DFT results

formula; functional; acceptor level [eV]; log10 of the compensating charge per cm³
Cu2O grown at 860 °C (anion share 1) with Li at a doping level of 10^16.1 cm⁻³; r²SCAN; 0.145; 15.97